{"formula": "B-Ta2O5", "sg": "C2/c", "case": "substitutional fluorine impurity at the oxygen site, 8f (0.11, 0.45, 0.97)", "xc": "DD-RSH-CAM", "remark": "further charges may be stable", "zero phonon line (hole capture at charge 0) [eV]": 5.00, "relaxation energy (hole capture at charge 0) [eV]": 0.82, "mean phonon energy (hole capture at charge 0) [meV]": 92, "lower bound on the Huang Rhys factor (hole capture at charge 0)": 9.0, "classical barrier to nonradiative capture (hole capture at charge 0) [eV]": 5.29, "emission peak if radiative (hole capture at charge 0) [eV]": 4.18}
{"formula": "CuC4N2H4Cl2", "sg": "C2/m", "case": "(001) surface, ending in Cl over 2 H, from the bulk band edges", "xc": "HSE06", "electron affinity [eV]": 4.9}
{"formula": "Ba2PtHfO6(110) surface", "sg": "Fm-3m", "case": "outermost layer a half layer of O, subsurface Ba2PtHfO2, from the bulk band edges", "xc": "r2SCAN", "electron affinity [eV]": 3.7}
{"formula": "Pd0.75Ir0.25F4", "sg": "Fdd2", "case": "random alloy", "xc": "r2SCAN", "mean nearest neighbour distances (Pd–F) [Å]": 1.95, "mean nearest neighbour distances (Ir–F) [Å]": 1.93}
{"formula": "Nb2Rh2GaSb(110) surface", "sg": "I-42d", "case": "outermost layer Nb2Rh2GaSb, subsurface Nb2Rh2GaSb", "xc": "r2SCAN", "surface energy [J/m²]": 2.1}
{"formula": "CrIr3(110) surface", "sg": "Pm-3m", "case": "outermost layer a half layer of Ir, subsurface CrIr", "xc": "r2SCAN", "surface energy [J/m²]": 3.0}
{"formula": "Sn0.062Mg0.938O", "sg": "Fm-3m", "case": "random mixed crystal", "xc": "r2SCAN", "formation energy [eV per atom]": -2.8}
{"formula": "ZrV2", "sg": "P63/mmc", "case": "(0001) surface, ending in Zr over V", "xc": "r2SCAN", "work function [eV]": 3.4}